{"formula": "bixbyite indium oxide", "sg": "Ia-3, No. 206", "case": "pair made of the hydrogen interstitial and gallium at the indium position, charge +1, on the In site with 6 O at 2.13 to 2.23 Å", "xc": "DFT (r2SCAN)", "remark": "such values missed their lab check", "initial-state O 1s BE shift vs. pristine bulk (one atom, 1.0 Å from defect center) [eV]": 1.42, "initial-state O 1s BE shift vs. pristine bulk (one atom, 2.2 Å from defect center) [eV]": 0.63, "initial-state O 1s BE shift vs. pristine bulk (one atom, 2.3 Å from defect center) [eV]": 0.49, "initial-state O 1s BE shift vs. pristine bulk (one atom, 2.4 Å from defect center) [eV]": 0.57, "initial-state O 1s BE shift vs. pristine bulk (one atom, 3.2 Å from defect center) [eV]": 0.43, "ΔEB(O 1s) relative to the perfect crystal (initial state, mean of 2 atoms 3.3 Å from the defect centre) [eV]": 0.34}
{"formula": "IGZO", "sg": "P2/m, No. 10", "case": "zinc-on-gallium antisite defect, Ga and Zn ordered in rows, charge 0, spin 1/2, about Cs symmetry, nucleus: Zn with 4 O at 1.94 to 1.98 Å, part of the defect, 2.52 Å from the atom with the most spin", "xc": "hybrid DFT (HSE06)", "remark": "the isotropic part lacks core polarization", "zinc-67 hyperfine interaction along the principal axis of weakest coupling [MHz]": -15.8, "middle ⁶⁷Zn A-tensor principal value (ordered by magnitude) [MHz]": -22.3, "largest-magnitude principal value of the ⁶⁷Zn hyperfine tensor [MHz]": -22.8}
{"formula": "HBr adsorbed at the bare (10-10) facet of AlN", "case": "coverage 1.08 per nm², intact", "xc": "HSE06-D3//r2SCAN+rVV10", "remark": "not checked against measurements; at best metastable, as a reacted form is lower in r2SCAN+rVV10", "Ead (negative values indicate attraction to the surface) [eV]": -0.83}
{"formula": "amorphous In-Ga-Zn oxide (In:Ga:Zn = 3:1:2)", "case": "O atom (neighbours Ga at 1.84 Å (which has 4 O), Zn at 1.95 Å (5 O), Zn at 2.04 Å (4 O), In at 2.15 Å (6 O)), defect-free, quenched sample 2, rearranged to a lower form, 1 eV broadening, energy scale calibrated to ZnO's measured peak", "xc": "r2SCAN with half a core hole", "remark": "such values missed their lab check; a learned potential made the glass", "oxygen K-edge photoabsorption onset (defined by σ reaching 0.25 Mb) [eV]": 532.71, "O K-edge absorption centroid position in the 528–548 eV window [eV]": 539.35, "O K-edge XAS peak position (1st of 4 peaks) [eV]": 534.9, "O K-edge XAS peak position (peak 2 of 4) [eV]": 538.8, "O K-edge XAS peak energy E_peak (3rd of 4) [eV]": 540.4, "X-ray absorption peak energy Ep (O K edge, 4th of 4 peaks) [eV]": 544.1}
{"formula": "anatase-type TiO2 with Ti-site co-doping by 4 Ga and 4 Ta per 8 formula units", "case": "lowest arrangement found, stress-free, space group P2/c, the ideal anatase cell's axes a ≤ b", "xc": "PBEsol on r2SCAN+rVV10 geometries", "remark": "not checked against measurements", "average Born effective charge of O along the a axis [e]": -2.44, "average O Born charge Z* parallel to b [e]": -2.44, "⟨Z*cc⟩ of O [e]": -2.35}
{"formula": "amorphous HfO2 with 6.7 OH per 100 Å² of surface", "case": "reaction O-H* + MoO2Cl2 → O-MoO2Cl* + HCl at a full inhibitor layer of butylphosphonic acid (bound by BuPO3H2 + OH* → PC4H10O3* + H2O; 3.3 per nm²), less one molecule per cell,, 1.19 nm² cell, gas at 10 Pa", "xc": "transition-state theory on HSE06-D3(BJ)//r2SCAN+rVV10", "remark": "not checked against measurements; one patch of a glass that a learned potential made; with estimated vibrations", "Arrhenius activation energy of the surface reaction starting from the adsorbed state at 400 °C [eV]": 0.89, "lg(k/s⁻¹) for the reaction starting from the adsorbed state, 400 °C": 6.6, "log kb (base 10, backward reaction, s⁻¹) at 400 °C": 10.5, "log10 of the probability of reaction per gas-surface collision at 400 °C": -2.6}
{"formula": "amorphous SiO2 with 4.1 OH per nm²", "case": "reaction O-SiMe(OMe)2* + H2O → O-SiMe(OH)(OMe)* + MeOH (co-reactant's ligand exchange; following O-H* + SiMe(OMe)3 → O-SiMe(OMe)2* + MeOH; the grafted Si is bonded to one O of the surface), 1.45 nm² cell", "xc": "rev-vdW-DF2//r2SCAN+rVV10", "remark": "not checked against measurements; one patch of a glass that a learned potential made", "binding energy before reaction (negative if bound) [eV]": -0.48, "E_rxn (separated products vs. separated reactants) [eV]": 0.24, "ΔE_rxn from the separated reactants to the separated products, at the most favourable site found [eV]": -0.03, "product-complex energy relative to the separated reactants (products adsorbed, not yet desorbed) [eV]": -0.17, "ΔE_des of the gaseous product [eV]": 0.41}
{"formula": "substitutional Ge on one Si site 0.4 Å below the Si-terminated NbSi2(10-12) surface", "xc": "r2SCAN+rVV10 on rescaled rev-vdW-DF2 geometries", "remark": "the same calculation in rev-vdW-DF2 missed its lab check on pure metals", "substitution energy E_sub (Ge on the Si site, elemental solid reference states) [eV]": -0.17, "seg. energy (ref. like site at depth 4.1 Å, negative favors this site) [eV]": -0.55}
{"formula": "Si–N bond rupture upon HCl attack on the silicon nitride model compound Si(NH2)2(OH)-NHSiH3 in aqueous media", "case": "3 further explicit waters, etchant at 1 mol/L, its parts already together, associative path", "xc": "LC-ωPBE-D3(BJ)/SMD//B3LYP-D4", "remark": "this method missed its lab check", "G_rel of the 3rd intermediate (adduct, T = 25 °C, zero at isolated reactants) [kJ mol⁻¹]": 0.3, "Gibbs energy of the fourth transition state relative to the separated reactants (Si-N breaks and Si-Cl breaks, 25 °C) [kJ/mol]": 14.6, "ΔG of the product complex vs. separated reactants (25 °C) [kJ mol⁻¹]": -43.8}
{"formula": "SrNi3Ge2", "sg": "P6_3/mmc, No. 194", "xc": "r2SCAN + SOC", "remark": "not checked against measurements", "SF, summed over both spins [Å⁻²]": 23.0, "average Fermi velocity [×10⁵ m/s]": 6.32, "g(EF), electronic density of states per atom at the Fermi level [states/(eV atom)]": 0.434}
{"formula": "substitutional Cu on one Al site 2.8 Å below the Al-terminated RuAl(100) surface", "xc": "rev-vdW-DF2", "remark": "this method missed its lab check on pure metals", "substitution energy E_sub (Cu on the Al site, elemental solid reference states) [eV]": 2.08, "seg. energy (ref. like site at depth 5.8 Å, negative favors this site) [eV]": -0.23}
{"formula": "H segregant at the coincidence interface between Ir(111) and β-Si3N4(0001)", "case": "one solute atom per 1.60 nm², matched at 25:3 surface cells, rotated by 30°, Si3N4 strained by 3.2% and 3.2%", "xc": "DFT (r2SCAN)", "remark": "this method missed its lab check; an idealized interface, with no sites tried inside the Si3N4; includes a transfer of charge that parted faces wouldn't have", "Rice-Wang ΔW_sep per solute, solute retained on the cleaved Si3N4 surface (< 0 embrittling) [eV]": -0.66, "ΔW_sep/A, solute on the Si3N4 fracture surface [J/m²]": -0.07}
{"formula": "the gas-phase dissociative electron attachment e⁻ + SiF(OSiH3) → Si(OSiH3)⁻ + F", "xc": "r2SCAN-D4//ωB97X-D3(BJ)", "remark": "not checked against measurements", "Eth (thermochemical, 0 K) [eV]": 5.49}
{"formula": "O-covered TiN(111) (1 ML O in the sites the next N layer would occupy), 1/3 of the O carrying H", "case": "inhibitor layer of butylphosphonic acid (bound by BuPO3H2 → BuPO3H2*), 1.62 nm² cell, 0.6 molecules per nm²", "xc": "r2SCAN+rVV10", "work function Φ [eV]": 3.57}
{"formula": "the gas-phase ion-pair formation e⁻ + BCl(OtBu) → BCl⁻ + OtBu⁺ (rearranged) + e⁻", "xc": "B2GP-PLYP-D3(BJ)//ωB97X-D3(BJ)", "remark": "not checked against measurements", "Eth (thermochemical, 0 K) [eV]": 10.24}
{"formula": "Cu (111), bare", "case": "tetrakis(dimethylamido)hafnium adsorbed on a full inhibitor layer of ethanol (bound by EtOH → C2H5O* + ½ H2; 4.7 per nm²), 1.48 nm² cell", "xc": "transition-state theory on r2SCAN+rVV10", "remark": "not checked against measurements; with estimated vibrations", "log10(k_des/s⁻¹) for molecular desorption at 150 °C": 12.7}
{"formula": "polar orthorhombic (space group No. 29) Hf0.5Zr0.5O2 co-substituted with La (3.12% of cation sites) and Ga (3.12% of cation sites) plus compensating O-site vacancies (1.56% of O sites)", "case": "stress-free, one quasi-random Hf15Zr15LaGaO63 cell, single domain, axis 1 the long one and 3 along the polarization as counted from fluorite", "xc": "DFT (LDA)", "remark": "not checked against measurements", "stiffness tensor element c11 [GPa]": 375, "stiffness tensor element c22 [GPa]": 356, "stiffness tensor element c33 [GPa]": 344, "stiffness tensor element c23 [GPa]": 114, "stiffness tensor element c13 [GPa]": 114, "stiffness tensor element c12 [GPa]": 150}
{"formula": "Si-O hydrolysis aided by H2NCH2CH2NH2 (aqueous, SiO2 modeled as the cluster Si(OSiH3)2(OH)-OSiH3)", "case": "3 further explicit waters, etchant at 1 mol/L, associative path", "xc": "ωB97M-V/SMD//B3LYP-D4", "remark": "this method missed its lab check", "effective activation Gibbs energy at 25 °C (maximum rise above the lowest preceding minimum, reactants included) [kJ mol⁻¹]": 48.1, "log10 of the per-bond transition state theory rate in s⁻¹ at 25 °C in 1 M etchant": 4.4, "log k2 (Eyring, per bond, k2 in M⁻¹ s⁻¹, 25 °C, infinite dilution)": 4.4}
{"formula": "a-Al2O3 on a-In3GaZn2O8", "case": "O atom (bonded to 2 Al at 1.79 to 1.80 Å, 1 Zn at 2.02 Å and 1 In at 2.41 Å; 3.2 Å from the defect's centre; 0.7 Å into the amorphous In3GaZn2O8 from the interface) at an O vacancy with added NH (charge +3; spin moment 1 μB; 1.0 Å into the amorphous In3GaZn2O8 from the interface) in a stack", "xc": "PBEsol ΔSCF on HSE06 geometries", "remark": "atoms' shifts narrowly missed their lab check; one small model of the interface; includes a wider rearrangement of the stack; atoms move off their sites", "initial-state contribution to the O 1s core-level shift relative to the mean line position inside defect-free amorphous In3GaZn2O8 [eV]": 0.98, "total minus initial-state O 1s BE shift, both measured from the mean line inside the amorphous In3GaZn2O8 with the defect absent [eV]": 0.75}
{"formula": "gaseous SiF(SH)", "case": "name: fluoro(sulfanyl)silicon", "xc": "CCSD(T)//ωB97X-D3(BJ)", "remark": "not checked against measurements", "vertical ionization potential [eV]": 9.72, "adiabatic ionization potential [eV]": 9.42, "VEA [eV]": 0.28, "adiabatic electron affinity [eV]": 0.58, "vertical detachment energy of the anion [eV]": 1.11}
{"formula": "C", "sg": "Fd-3m", "case": "Cl on C's site, charge -1, 2 unpaired electrons, no free-carrier scattering, 1e20 defects/cm³", "xc": "r2SCAN + T-matrix and Boltzmann transport", "remark": "this method missed its lab check on dopants that give free carriers; leaves out scattering by the defect's spin or reorientation", "average rate of phonon scattering by defects at 4 THz [ns⁻¹]": 0.75, "average rate of phonon scattering by defects at 6 THz [ns⁻¹]": 6.3, "average rate of phonon scattering by defects at 8 THz [ns⁻¹]": 82, "average rate of phonon scattering by defects at 12 THz [ns⁻¹]": 150, "average rate of phonon scattering by defects at 16 THz [ns⁻¹]": 140, "average rate of phonon scattering by defects at 24 THz [ns⁻¹]": 150}
{"formula": "aqueous-phase oxidation of In(OH)2(H2O)-AsH2 (a cluster representing InAs) at the In-As bond by the HO2⁻ ion", "case": "3 further explicit waters, etchant at 1 mol/L, multistep oxidation", "xc": "PBE0-D3(BJ)/SMD//B3LYP-D4", "remark": "this method missed its lab check; the metal has fewer neighbors than in many solids, so may react far more easily than its film; the metal may hold too few waters; ωB97M-V's barriers on metals are below measured ones", "effective activation Gibbs energy at 25 °C (maximum rise above the lowest preceding minimum, reactants included) [kJ mol⁻¹]": 93.8, "log10 of the per-bond transition state theory rate in s⁻¹ at 25 °C in 1 M etchant": -3.6}
{"formula": "wurtzite gallium nitride", "sg": "P6_3mc, No. 186", "case": "pair made of a gallium-site vacancy and arsenic at the nitrogen position, net spin 0 μB at charge -1 and 1 μB at charge -2", "xc": "HISS", "remark": "the same atoms are lower as another defect; a lower electronic state was found; other motions may carry the capture; one charge is never the lowest (negative U); such barriers missed their lab check, and real ones can be far lower", "Marcus barrier for valence-band hole capture by the -2 charge state [eV]": 0.81}
{"formula": "an isolated pair of neutral Ca and In atoms", "case": "lowest electronic state found, head-on collision, by centre-of-mass energy", "xc": "scalar-relativistic Hartree-Fock", "remark": "not checked against measurements", "r_min at 1000 eV [Å]": 0.601, "r_min at 3000 eV [Å]": 0.4087}